The (100) surface of TaGeSb (P4/nmm) (9.3 Å film) was studied in GGA-PBEsol, where its electronic DOS in a window of about ±0.2 eV centered on the Fermi energy equals 0.604 states/eV per atom.